| Crystal | Symmetry | Case | Method | Cell volume per atom [Å³ per atom] |
|---|---|---|---|---|
| wurtzite MgSe | P63mc | under uniaxial strain of +0.75% in the [11-20] direction | DFT-LDA | 25.4 |